Calculated properties

4-atom rhenium cluster on the (111) surface of rhodium, non-reacted adsorption configuration
functional: GGA-PBEsol
remark: the same calculation in r2SCAN+rVV10 missed its lab check
energy of the heaped or upright form relative to the flat-lying form: 1.19 eV

cubic RuTi (space group Pm-3m), Zn incorporated on the Ti sublattice
functional: RPBE on r2SCAN geometries
remark: not checked against measurements; may not be converged with the cell's size
dissolution energy of Zn with elemental bulk Zn and Ti as reference states: 0.87 eV

a single Co adatom on graphene under 3% of biaxial tension
functional: r2SCAN+rVV10
remark: this method missed its lab check on barriers; assumes that the spin changes freely along the path
Ed (hopping, easiest direction): 0.151 eV

boron nitride (BN), B primary knock-on atom (PKA), hexagonal BN structure, bonded to 3 N, 192-atom cell at 0 K, at r2SCAN+rVV10's lattice, kicked about 3° off [-1010], 3° from pointing at a bonded neighbour, on a line that passes 0.1 Å from the N atom 1.4 Å ahead
functional: r2SCAN molecular dynamics
peak displacement of the struck atom (39.1 eV recoil): 0.73 Å
peak displacement of the struck atom (42.8 eV recoil): 0.75 Å

an Al vacancy near the interface of pseudomorphic Al0.25Ga0.75N on GaN(0001), 1.6 Å into the Al0.25Ga0.75N from interface 1, the Ga face, (0001), of GaN against Al0.25Ga0.75N, at a site bonded to 4 N
functional: HSE
remark: one site in one model; this method missed its lab check
Fermi contact coupling of 14N at the atom carrying the most spin, charge state 0: 12.7 MHz

reactant complex (RC) for the ligand-exchange reaction MoF5 + SiH2I2 → MoF4I + SiH2FI in the gas phase, spin doublet
functional: PBE0-D3(BJ)//ωB97X-D3(BJ)
remark: not checked against measurements
enthalpy relative to the separated reactants at 298 K: -31.1 kJ/mol

H interstitial in an amorphous In-Sn mixed oxide (In:Sn = 5:1 by moles of metal), averaged over sites
functional: HISS
remark: a learned potential made the glass; not checked against measurements; some of its traps are shallow in r2SCAN, and may ionise in a larger cell
(+/-) CTL below the CBM: -0.86 eV
energy of the conduction band minimum relative to the (+1/-1) transition level, after any downhill hop at each charge: -0.86 eV

amorphous InGaZnO_x (In/Ga/Zn molar ratio 3/2/1), Ga atom (bonded to 5 O; 3.37 Å from the defect) at interstitial H (charge -1; as H on metal; nearest metals In at 1.8 Å, In at 2.2 Å, Zn at 2.8 Å, In at 3.2 Å and Ga at 3.4 Å)
functional: LAK on r2SCAN geometries
remark: such values missed their lab check; a learned potential made the glass; usually not the lowest form at this charge
C_Q(⁷¹Ga): 23.1 MHz

H-decorated N vacancy close to the interface of Si3N4 on Si(001), 2.1 angstroms inside the Si3N4 (amorphous) from interface 1
functional: r²SCAN
remark: one site in one model; includes a wider rearrangement of the stack; the defect moves or rebonds away from this site; not checked against measurements
binding energy of H relative to an interstitial H 4.3 Å into the amorphous Si3N4, EF at midgap of Si (positive = bound): 2.84 eV
H binding energy (positive if bound) relative to interstitial H 4.3 Å into amorphous Si3N4, Fermi level at the CBM of Si: 3.22 eV

non-polar orthorhombic (Pbcn) Hf0.5Zr0.5O2 with Sr on 6.25% of the cation sites and Ta on 12.5% of the cation sites, stress-free, one quasi-random Hf13Zr13Ta4Sr2O64 cell
functional: r2SCAN+rVV10
effective coordination number of Sr: 6.6
d_mean(Sr), bond length: 2.435 Å
effective coordination number of O: 2.8
d_mean(O), bond length: 2.077 Å

wurtzite gallium nitride (space group P6_3mc), S–Be defect pair (S_N–Be_Ga), charge 0, Cs symmetry, local vibrational mode: the highest of 5, in a phonon gap
functional: r²SCAN
remark: its lab check passed, but had no case like this
harmonic vibrational frequency: 469 1/cm

wurtzite Al0.67Sc0.33N(0001) film sandwiched between Ti-terminated TiN(111) electrodes under short-circuit conditions, 8 cation planes thick, ordered alloy with zigzag chains of the rarer cation, rock-salt TiN strained to fit the film, abrupt single-domain model, with 1/3 H added for each outermost cation at its top interface, polarized away from the top interface
functional: TASK on r2SCAN+rVV10 geometries
remark: not checked against measurements; the electrode is strained by up to 5.6%
Φn(top interface) − Φn(stoichiometric top interface): 0.02 eV